DFT results

* second transition state in the aqueous cleavage of the Si-N bond of SiF3-N(SiH3)2 (a cluster model of silicon nitride) by acid hydrolysis with H3O⁺, 2 further explicit waters, etchant at 1 mol/L, associative path; at this point: H transfer: ωB97M-V/SMD//B3LYP-D4 Si-N WBO (bond to leaving group) 0.65, net atomic charge of the silicon centre from intrinsic atomic orbitals 2.01 e, IAO atomic charge on the departing N atom -1.23 e
* LaF3 (0001), ligand transfer F* + B(CH3)3 → CH3* + BF(CH3)2, which hands CH3 to a top La atom (originally bonded to 9 F), 1.33 nm² surface cell: r²SCAN+rVV10 (remark: not checked against measurements) ΔE_ads before reaction (negative if bound) -0.73 eV, ΔE (separated reactants → separated products) 1.41 eV, ΔE_rxn (separated reactants → adsorbed products, before desorption) 0.85 eV, product desorption energy 0.55 eV
* aluminum nitride, Al interstitial (Al_i), charge +3, Cs symmetry, local vibrational mode: the highest of 2, mostly of atoms other than the defect's Al: DFT (r2SCAN) (remark: may lie within the host's longitudinal optical band) kinetic energy distribution (KED) fraction of the mode for Al at 2.40 Å from the defect Al (lower-share atom of 2) 0.03
* t-phase Hf0.5Zr0.5O2 (space group P42/nmc) with 3.12 cation% Al and 3.12 cation% P, stress-free, Hf15Zr15AlPO64 SQS supercell, one configuration: r²SCAN+rVV10 (remark: the tetragonal cell is distorted, and is tetragonal only on average; the cell is held, and may deform if free) effective polar vibrational mode frequency 215 1/cm
* single Si_N substitution 2.1 Å below the (100) surface of TiN: rev-vdW-DF2 (remark: this method missed its lab check on pure metals; reference state: run without spin, though it may be magnetic) energy of segregation from the corresponding site 4.3 Å deep to this site (negative if favorable) -0.29 eV
* α-cristobalite SiO2(101) with 4.9 single silanols per nm², reaction Mg-O-H* + InMe3 → Mg-O-InMe2* + CH4 (next cycle's ligand exchange; following O-H* + MgCp2 → O-Mg(C5H5)* + CpH and then O-Mg(C5H5)* + H2O → O-Mg(OH)* + CpH; the grafted Mg is bonded to two O and one OH of the surface), 1.63 nm² cell: transition-state theory on r²SCAN+rVV10 (remark: this method missed its lab check on barriers; the reference surface relaxed to a lower form; the starting fragment isn't quite the equation's) common logarithm of the rate coefficient in s⁻¹ for reaction from the adsorbed state at T = 100 °C 10.5, common logarithm of the rate coefficient in s⁻¹ for reaction from the adsorbed state at T = 200 °C 11.0, common logarithm of the rate coefficient in s⁻¹ for reaction from the adsorbed state at T = 300 °C 11.4, common logarithm of the rate coefficient in s⁻¹ for reaction from the adsorbed state at T = 400 °C 11.6
* a single Os adatom on bare β-Si3N4(0001): transition-state theory on PBEsol with r²SCAN+rVV10's prefactor (remark: the same calculation in r2SCAN+rVV10 missed its lab check on barriers; the surface is metastable, as it has a lower form) k_hop per path along the easiest direction (T = 25 °C) 7.5e-43 s⁻¹, k_hop per path along the easiest direction (T = 100 °C) 7.8e-32 s⁻¹, k_hop per path along the easiest direction (T = 250 °C) 2.8e-19 s⁻¹, k_hop per path along the easiest direction (T = 400 °C) 2.6e-12 s⁻¹
* HZO (P-1), Re at the Zr position (Re_Zr), ordered phase of the alloy: DD-RSH-CAM photoluminescence linewidth at 300 K for recombination of a valence-band hole with the defect in charge state 0 0.77 eV